Simulation summary

## orthorhombic ordered Sn0.5Si0.5O2 (Cmmm), (010) slab, 12.9 Å film
PBEsol results
E_vac − E_CBM: 5.8 eV